Calculated properties

SiGe (F-43m) with O on 6.25% of the Si sites (1.5×10²¹ cm⁻³), ordered alloy, periodic array of neutral dopants, at the undoped r2SCAN lattice, site symmetry mm2, no spin-orbit coupling
functional: r²SCAN
remark: not checked against measurements; the host is distorted throughout the cell; another form is close in energy, and other methods may prefer it; its carriers are neither clearly free nor bound
calculated mean height above the valence band edge of the impurity band in the forbidden gap: 0.63 eV
calculated lower edge of the impurity band (IB) in the bandgap relative to EV: 0.37 eV
calculated E_top − E_VBM for the impurity band in the gap: 0.99 eV
electron occupancy of the impurity band in the bandgap: 0.0 %
dopant (O) contribution to the in-gap defect band: 6 %
contribution from the neighbours of O to the impurity band in the band gap: 47 %

the aqueous conversion of [TeO(HO2)(OH)2]⁻ (seesaw, singlet, ligand bound by 1 O, protonated at O) to [TeO2(HO2)]⁻ (trigonal pyramidal, singlet, ligand bound by 1 O, protonated at O), balanced by liquid water; ligand, in any protonation state: peroxide
functional: ωB97M-V/SMD//B3LYP-D4 with no outer waters
remark: not checked against measurements
standard-state Gibbs free energy change (25 °C): 8.6 kJ/mol

Mo(CH2CHCHCH2)3 adsorbed on the Mo(110) surface precovered with 1.7 × 10^14 CH2CHCHCH2/cm², lateral cell area: 1.75 nm²
functional: r2SCAN+rVV10//rev-vdW-DF2
remark: the same calculation in rev-vdW-DF2 missed its lab check on clean surfaces
ΔE_ads (negative for stable adsorption): -4.41 eV

Al_Hf near the a-HfO2/a-Al2O3 interface, 5.5 Å into the amorphous HfO2 from interface 2, at a site bonded to 6 O, Fermi level at the VBM of amorphous HfO2, against fcc Al and hcp Hf
functional: HSE
remark: one site in one model; a hybrid's energy for a metal is a doubtful reference; not checked against measurements
formation energy of the defect with charge q = +1: 2.96 eV
formation energy of the defect with charge q = 0: 4.36 eV
formation energy of the defect with charge q = -1: 5.18 eV

3C-SiC, Mn interstitial (Mn(i)), charge state +1, free-carrier scattering neglected
functional: PBEsol (partly with r2SCAN force constants) + T-matrix and Boltzmann transport
remark: the same calculation in r2SCAN missed its lab check on dopants that give free carriers; the defect's scattering is probably a little low; may not be converged in the phonon mesh
defect concentration giving ΔκL/κL,0 = −10% at 300 K: 7.2e+18 cm^-3
defect concentration giving ΔκL/κL,0 = −50% at 300 K: 1e+20 cm^-3

an extra Ca atom in hydrogenated amorphous silicon, with 10% H, mean over cells' lowest sites
functional: r2SCAN+rVV10 on r2SCAN geometries
remark: not checked against measurements; a learned potential made the glass
(2+/0) charge transition level above the VBM: 0.47 eV

gallium nitride (GaN) [P6_3mc, no. 186], F substituting for N at an a-type threading edge dislocation (TED), Burgers vector 1/3⟨11-20⟩, line along [0001], glide plane (1-100), core structure: 8 ring, one defect per 10.4 Å of line
functional: HSE06 on r2SCAN geometries
remark: not checked against measurements
lowest-formation-energy charge state in the dislocation core, EF at midgap: 0.00 e
equilibrium charge state q in the bulk for EF = E_VBM + Eg/2: 2 e
ε(+2/+1) − E_VBM,bulk at the core: 1.34 eV
ε(+1/0) − E_VBM,bulk at the core: 1.44 eV
ε(0/-2) − E_VBM,bulk at the core: 2.22 eV
bulk defect level (+2/0) above Ev: 2.68 eV

polar orthorhombic HfO2 [Pca2_1, no. 29], Ta at the Hf position (Ta(Hf)), charge 0, spin 1/2, about C1 symmetry, nucleus: O with 2 Hf at 2.04 to 2.15 Å and 1 Ta at 2.10 Å, 2.1 Å from the atom with the most spin
functional: r2SCAN on HSE06 geometries
remark: the electron may be partly the host's own
¹⁷O quadrupole coupling constant: 2.13 MHz
site spin magnetisation (Voronoi-cell integration): 0.024 electrons

a-In-Ga-O (cation ratio In:Ga = 1:2), O atom (bonded to 3 Ga at 1.82 to 2.31 Å), melt-quench model no. 3, without defects
functional: LAK on r2SCAN geometries
remark: such values missed their lab check; a learned potential made the glass
¹⁷O QCC (C_Q): 4.81 MHz

oxygen vacancy near the interface between HfO2 and In-terminated InP(001), 1.2 Å into the amorphous HfO2 from interface 1, the upper cation-terminated (001) face of InP against HfO2, at a site bonded to 2 Hf + 1 In, Fermi level at the VBM of InP, against O2 molecules
functional: HISS
remark: one site in one model; not checked against measurements
formation energy of the defect with charge q = +1: 3.52 eV
formation energy of the defect with charge q = 0: 4.80 eV

α-cristobalite SiO2(101) surface with 4.9 single silanol groups/nm², reaction Si-O-H* + Ti(OMe)4 → Si-O-Ti(OMe)3* + MeOH (next cycle's ligand exchange; following O-H* + SiCl4 → O-SiCl3* + HCl and then O-SiCl3* + H2O → O-SiCl2(OH)* + HCl and then O-SiCl2(OH)* + H2O → O-SiCl(OH)2* + HCl and then O-SiCl(OH)2* + H2O → O-Si(OH)3* + HCl; the grafted Si is bonded to one O of the surface), lateral cell size 1.63 nm²
functional: rev-vdW-DF2//r2SCAN+rVV10
remark: not checked against measurements
reactant adsorption energy (negative if bound): -1.13 eV
overall reaction energy ΔE (isolated reactants → isolated products): -0.52 eV
E(separated products) − E(separated reactants) at the best site found: -0.68 eV
ΔE (separated reactants → adsorbed products, before desorption): -1.19 eV
energy change on desorption of the product molecule (adsorbed → gas): 0.68 eV

protolytic elimination of HF from RuOF4 + HI to form RuOF3I in the gas phase
functional: ωB97X-D3(BJ)
entropy of activation at 298 K and 1 bar (singlet pathway, from separated reactants): -138.8 J/(mol K)
zero-point energy correction to the activation enthalpy from separated reactants (singlet pathway): 0.0 kJ/mol

reaction Ni(CH2CHCH2)(Cp)* → Ni(CH2CHCH2)* + (Cp)* on Al/Ni-terminated NiAl(110) precovered with 10.7 H per nm², lateral cell area: 0.94 nm²
functional: harmonic transition-state theory on r2SCAN+rVV10//rev-vdW-DF2
remark: the same calculation in rev-vdW-DF2 missed its lab check on clean surfaces' barriers; a lower path may have been missed; DFT didn't follow the whole path; may be too fast, as any rise to the separated fragments isn't counted
log10 of the forward rate constant in s⁻¹ at 200 °C: 2.1
log10 of the forward rate constant in s⁻¹ at 300 °C: 4.0
log10 of the forward rate constant in s⁻¹ at 400 °C: 5.2
log10 of the reactive uptake coefficient at 300 °C, excluding site blocking by the layer: -7.9

bare Co(0001), C atom (bonded to O and 2 C, and to Co of the surface) of intact adsorbed acetone, coverage 1.19 per nm²
functional: r2SCAN ΔSCF on r2SCAN+rVV10 geometries
remark: not checked against measurements
core-level C 1s binding-energy shift (relative to C bonded to O and 2 C in gaseous acetone, after adding the adsorbate-free surface's work function): -3.74 eV
initial-state part of the C 1s shift (relative to C bonded to O and 2 C in gaseous acetone, after adding the adsorbate-free surface's work function): 0.88 eV
final-state (screening) part of the C 1s shift (relative to C bonded to O and 2 C in gaseous acetone, after adding the adsorbate-free surface's work function): -4.62 eV

slab model of the orthorhombic Pca21 ZrO2 (001) surface (free-standing, 6 cation layers), polar axis c, 1×2 cell, with 2 × (OH⁻ added on the positive face and H⁺ added on the negative face), doped with 1 N for O and 1 F for O per 53 Å² cell, dopants in the outermost cation layer at the polarization's positive face
functional: LDA on r2SCAN+rVV10 geometries
remark: not checked against measurements; includes a lasting rearrangement of the host; sensitive to the arrangement of H
doping-induced change in the vacuum level difference (positive polar surface minus negative polar surface): -0.50 eV

wurtzite AlN, Li–O complex (Li(Al)–O(N)), charge 0, spin 1/2, about Cs symmetry, nucleus: Al with 4 N at 1.87 to 1.89 Å, 1.89 Å from the atom with the most spin
functional: HSE
remark: the isotropic part lacks core polarization
²⁷Al isotropic hyperfine coupling constant: -26.7 MHz
axial part b of the aluminum-27 hyperfine interaction (A∥ = A_iso + 2b): 1.28 MHz

a-Ga-Zn-O (cation ratio Ga:Zn = 2:1), O atom (bonded to 3 Ga; 3.99 Å from the defect) at interstitial H (charge +1; as a hydroxyl; nearest metals Zn at 2.3 Å, Ga at 2.4 Å, Zn at 2.8 Å, Ga at 3.0 Å and Ga at 3.1 Å)
functional: LAK on r2SCAN geometries
remark: such values missed their lab check; a learned potential made the glass
¹⁷O QCC (C_Q): 4.69 MHz

[Cd(C6H5O7)(OH)(H2O)]2- (solvent: water), roughly trigonal bipyramidal, singlet, ligand bound by 1 alcohol OH and 2 carboxyl O, protonated at coordinated alcohol O; ligand, in any protonation state: citrate
functional: ωB97M-V/SMD//B3LYP-D4 with no outer waters
lowest Wiberg bond index (WBI) among the Cd–carboxyl O bonds: 0.09
highest Cd–O(carboxyl) Wiberg bond order: 0.12
bond order (Wiberg) between Cd and the ligand alcohol OH: 0.09
Wiberg index for the cadmium–hydroxide bond: 0.30
Wiberg bond order between Cd and coordinated water: 0.06

copper oxide (Cu2O) [Pn-3m, no. 224], N at the O position (N(O)), total magnetic moment 1 μB for q = 0 and 0 μB for q = -1
functional: HISS
remark: the carrier changes its orbital on the way; from an extrapolated curve; such barriers missed their lab check, and real ones can be far lower
classical barrier to hole trapping by the defect in charge state -1, from configuration-coordinate curves: 1.49 eV

the third transition state in the aqueous cleavage of the Ge-O bond of GeF3-OSi(OH)3 (a cluster model of a silicate of Ge) by F⁻, 3 further explicit waters, etchant at 1 mol/L, associative path; at this point: 2 H transfers
functional: B3LYP-D4/C-PCM
length of the Ge–O bond to the leaving group: 1.958 angstrom
imaginary frequency magnitude: 446 1/cm

zinc blende Al0.67Sc0.33N with Ca on 4.17% of the cation sites and Hf on 4.17% of the cation sites, stress-free, one quasi-random Al28Sc16Hf2Ca2N48 cell
functional: HSE06 on r2SCAN+rVV10 geometries
remark: this method missed its lab check
calculated band gap (counting any defect levels): 3.50 eV

hafnium zirconium oxide (HfZrO4) [Pc, no. 7], Sc–vacancy complex (Sc(Hf)–Va(O)), O site, CN = 2 Hf + 1 Zr, ⟨d⟩ = 2.11 Å, M = 1 μB (q = 0) and 0 μB (q = -1), metastable geometry for q = -1
functional: r²SCAN
mass-weighted displacement ΔQ between charge states 0 and -1: 2.17 amu^½ Å
maximum displacement of any atom between the q = 0 and q = -1 geometries: 0.11 angstrom

a 3-atom Ta cluster on bare β-Si3N4(0001), unreacted with the surface
functional: rev-vdW-DF2
remark: the same calculation in r2SCAN+rVV10 missed its lab check; rests on an intact structure that is metastable against reacting with the surface; the surface is metastable, as it has a lower form
E(heaped or upright) − E(flat-lying): 3.81 eV

Si(100)-(2×1), with one H on each dimer atom, then modified (H replaced by I: 3.4 per nm²), recoil ejection of I from the surface, kick along the outward normal to the I atom, which has 1 I-Si bond to the surface and is outermost, 1.18 nm² cell at 0 K
functional: r2SCAN molecular dynamics
remark: this method missed its lab check on differences between elements' cohesive energies
recoil ejection threshold: 4.19 eV
recoil-threshold to frozen-atom-removal energy ratio: 1.37

hydroxylated (111)-oriented slab of bixbyite In2O3 with 3.4 bridged OH groups per nm², O atom (bonded to C, and to In of the surface) of intact adsorbed HCOOH, adsorption density 0.56 nm⁻²
functional: HSE06 ΔSCF on r2SCAN+rVV10 geometries
remark: at best metastable, as a reacted form is lower
O 1s BE (vs. E_vac of the adsorbate-free surface, one-point calibration to experiment): 535.03 eV
O 1s core-level shift with respect to the substrate line: 1.21 eV

ZB GaAs, Ta interstitial (Ta(i)), total magnetic moment 2 μB for q = +1 and 1 μB for q = 0
functional: DD-r2SCAN
remark: the carrier changes its orbital on the way; from an extrapolated curve; such barriers missed their lab check, and real ones can be far lower
classical barrier to hole trapping by the defect in charge state 0, from configuration-coordinate curves: 2.05 eV

Ta4N3 [I4/mmm], Pt migration by the interstitial mechanism, vacancy-ordered rock-salt structure
functional: RPBE on r2SCAN geometries
remark: not checked against measurements; a lower path may be missing
in-plane migration barrier, (001) plane: 3.81 eV
upper bound on the migration barrier for three-dimensional diffusion: 4.05 eV
solution energy at the highest saddle point, relative to bulk Pt: 8.21 eV

magnesium oxide (MgO) [Fm-3m, no. 225], Cu at the Mg position (Cu(Mg)), electrically neutral, paramagnetic with 1 unpaired e⁻
functional: HSE06 (partly with r2SCAN force constants) + T-matrix
remark: not checked against measurements; leaves out scattering by the defect's spin or reorientation; from a small supercell, whose images affect the defect strongly
lowest phonon resonance frequency (sharp or broad resonance) in the scattering phase shifts: 3.2 THz

a-InGaZnO (In:Ga:Zn = 1:4:1), In atom (with a share of the trapped electrons; neighbours O at 2.03, 2.13 and 2.16 Å; nearest metal Ga at 2.59 Å; 4.21 Å from the defect) at interstitial H (charge -1; as a hydroxyl; nearest metals Ga at 2.5 Å, Zn at 2.5 Å, Ga at 2.5 Å, Ga at 2.5 Å and Ga at 2.7 Å)
functional: r²SCAN
remark: a learned potential made the glass; metals trap two of the electrons, and in HSE06 such forms are almost never as stable as charge +1; includes a lasting rearrangement of the glass
increase in s-electron count within the atomic sphere relative to the same atom without the defect: 0.15

α-Al2O3, Pt at the Al position (Pt(Al)), charge state +1
functional: PBEsol (partly with r2SCAN force constants) + T-matrix
remark: not checked against measurements; the defect's scattering is probably a little low; a charged defect's resonance can depend on the cell's size
lowest phonon resonance frequency (sharp or broad resonance) in the scattering phase shifts: 4.6 THz

short-circuited RuAl(110)/Hf0.5Zr0.5O2(001)/RuAl(110) capacitor with a ferroelectric Pca2_1 film, 8 cation planes thick, ordered alloy, CsCl-type RuAl strained to fit the film, abrupt single-domain model, polarization counted from cubic fluorite, with 1/2 N added for each outermost cation at its top interface, polarized away from the top interface, at the interface that the polarization points away from
functional: r2SCAN+rVV10
remark: not checked against measurements
greatest out-of-plane protrusion of the film's O atoms past its interfacial cation layer: 1.77 angstrom

a-InGaZnO (In:Ga:Zn = 3:1:2), metal with a share of the trapped electrons at interstitial H (charge -1; with two electrons trapped on metals)
functional: LAK on r2SCAN geometries
remark: such values missed their lab check, which had only other elements; a learned potential made the glass; most sites may ionize in a larger cell; some sites aren't minima in HSE06; most sites include a lasting rearrangement of the glass; most sites are probably less stable than at charge +1
absolute value of C_Q(¹¹⁵In), averaged over 34 In-occupied sites: 275 MHz
minimum magnitude of the ¹¹⁵In quadrupolar coupling constant C_Q over 34 In sites: 94 MHz
upper end of the range of ¹¹⁵In C_Q magnitudes at 34 indium sites: 427 MHz
1σ scatter of absolute ¹¹⁵In C_Q values over 34 sites occupied by In: 81 MHz
mean absolute nuclear quadrupole coupling constant C_Q of indium-115 across the 16 sites with 4 bonded oxygen neighbours: 269 MHz